Calculated properties

| Compound | Case | Functional | Remark | Result |
|---|---|---|---|---|
| pristine W(110) | reaction Hf(MeCp)2Me(OMe) → Hf(MeCp)2(OMe)* + Me* (Hf(MeCp)2Me(OMe) = methoxo(methyl)bis(methylcyclopentadienyl)hafnium) at a full inhibitor layer of 3-hexyne (bound by hexyne → C6H9* + ½ H2; 3.4 per nm²), 1.48 nm² supercell, gas pressure 10 Pa | transition-state theory on rev-vdW-DF2//r2SCAN+rVV10 | not checked against measurements; a product has no bond to the surface, and might desorb; with estimated vibrations | log10 of the net rate per site in s⁻¹, ignoring competing reactions (150 °C) -32.3; log10 of the net rate per site in s⁻¹, ignoring competing reactions (250 °C) -27.1; log10 of the net rate per site in s⁻¹, ignoring competing reactions (350 °C) -23.6 |
| amorphous Ta2O5 film surface with an areal OH density of 4.7/nm² | reaction [C2H3O2]* + MoCl5 → Cl* + [C2H3O2]MoCl4* at a full inhibitor layer of acetic acid (bound by AcOH + OH* → C2H3O2* + H2O; 3.9 per nm²), less one molecule per cell,, 1.27 nm² supercell, gas pressure 10 Pa | transition-state theory on HSE06-D3(BJ)//r2SCAN+rVV10 | not checked against measurements; a higher saddle may lie on the way; an unconfirmed saddle; in the adsorbed product the ligand only bridges to the surface; one patch of a glass that a learned potential made; other bonds change too; the product can fall back, so it assumes a further step that takes 1 s; the slab has a lower form; with estimated vibrations | log10 of the net rate per site in s⁻¹, ignoring competing reactions (250 °C) -3.0; log10 of the net rate per site in s⁻¹, ignoring competing reactions (400 °C) -2.4; log10 of the net rate per site in s⁻¹, ignoring competing reactions (550 °C) -3.8 |
| amorphous Si3N4 film surface with NH2 and NH site densities of 4.3 and 4.3 nm⁻², respectively | reaction N-H* + Ru(tmm)(CO)3 → N-Ru(CO)3(tmm·H)* (Ru(tmm)(CO)3 = tricarbonyl(trimethylenemethane)ruthenium) at a full inhibitor layer of HCOOH (bound by HCOOH + NH2* → CHO2* + NH3; 4.3 per nm²), 1.16 nm² supercell, gas pressure 10 Pa | transition-state theory on HSE06-D3(BJ)//r2SCAN+rVV10 | not checked against measurements; from a constrained structure, not a true saddle; its edge-sharing tetrahedra may be unusually reactive; one patch of a glass that a learned potential made; the product can fall back, so it assumes a further step that takes 1 s; the slab has a lower form; the true top may be higher; with estimated vibrations | log10 of the net rate per site in s⁻¹, ignoring competing reactions (150 °C) -12.0; log10 of the net rate per site in s⁻¹, ignoring competing reactions (250 °C) -12.2; log10 of the net rate per site in s⁻¹, ignoring competing reactions (350 °C) -12.4 |
| adsorbate-free Ge(100) with p(2×2) dimer buckling | reaction GeH4 → GeH3* + H*, 1.28 nm² supercell, gas pressure 10 Pa | transition-state theory on rev-vdW-DF2//r2SCAN+rVV10 | this method missed its lab check on sticking probabilities; a by-product's leaving isn't counted; a lower path may exist; the product can fall back, so it assumes a further step that takes 1 s | log10 of the net rate per site in s⁻¹, ignoring competing reactions (150 °C) -1.8; log10 of the net rate per site in s⁻¹, ignoring competing reactions (250 °C) -1.2; log10 of the net rate per site in s⁻¹, ignoring competing reactions (350 °C) -1.9; log10 of the net rate per site in s⁻¹, ignoring competing reactions (450 °C) -3.1 |
| bare Cu(111) | reaction HfCp(OMe)3 → Hf(C5H5)(OMe)2* + OMe* (HfCp(OMe)3 = (cyclopentadienyl)trimethoxohafnium), 0.88 nm² cell, gas at 10 Pa | transition-state theory on optB88-vdW//r2SCAN+rVV10 | r2SCAN+rVV10 missed its lab check on sticking probabilities; crowded by its periodic images; the product can fall back, so it assumes a further step that takes 1 s | log10 of the net rate per site in s⁻¹, ignoring competing reactions (150 °C) -8.9; log10 of the net rate per site in s⁻¹, ignoring competing reactions (250 °C) -10.4; log10 of the net rate per site in s⁻¹, ignoring competing reactions (350 °C) -11.3; log10 of the net rate per site in s⁻¹, ignoring competing reactions (450 °C) -12.0 |
| pristine Ru(0001) | reaction Si(OH)(OtBu)3 → C12H27O4Si* + H* (by O-H scission; Si(OH)(OtBu)3 = tris(tert-butoxy)(hydroxy)silane), 1.01 nm² supercell, gas pressure 10 Pa | transition-state theory on rev-vdW-DF2//r2SCAN+rVV10 | this method missed its lab check on sticking probabilities; crowded by its periodic images; with estimated vibrations | log10 of the net rate per site in s⁻¹, ignoring competing reactions (150 °C) 4.2; log10 of the net rate per site in s⁻¹, ignoring competing reactions (250 °C) 4.2; log10 of the net rate per site in s⁻¹, ignoring competing reactions (350 °C) 4.1; log10 of the net rate per site in s⁻¹, ignoring competing reactions (450 °C) 4.0 |
| amorphous Al2O3 film surface with an areal OH density of 7.2/nm² | reaction O-H* + MoO2Cl2 → O-MoO2Cl* + HCl at a full inhibitor layer of chlorotrimethylsilane (bound by SiMe3Cl + H* → SiC3H9* + HCl; 2.7 per nm²), 1.11 nm² supercell, gas pressure 10 Pa | transition-state theory on rev-vdW-DF2//r2SCAN+rVV10 | not checked against measurements; one patch of a glass that a learned potential made; the slab has a lower form; with estimated vibrations | log10 of the net rate per site in s⁻¹, ignoring competing reactions (250 °C) -4.6; log10 of the net rate per site in s⁻¹, ignoring competing reactions (400 °C) -3.9; log10 of the net rate per site in s⁻¹, ignoring competing reactions (550 °C) -3.4 |
| 2×1-reconstructed Si(100) with both atoms of each dimer terminated by one H apiece | reaction Si-H* + TiBr4 → Si-TiBr3* + HBr, 1.18 nm² supercell, gas pressure 10 Pa | transition-state theory on rev-vdW-DF2//r2SCAN+rVV10 | this method missed its lab check on sticking probabilities; with estimated vibrations | log10 of the net rate per site in s⁻¹, ignoring competing reactions (150 °C) -15.6; log10 of the net rate per site in s⁻¹, ignoring competing reactions (250 °C) -12.8; log10 of the net rate per site in s⁻¹, ignoring competing reactions (350 °C) -10.8; log10 of the net rate per site in s⁻¹, ignoring competing reactions (450 °C) -9.4 |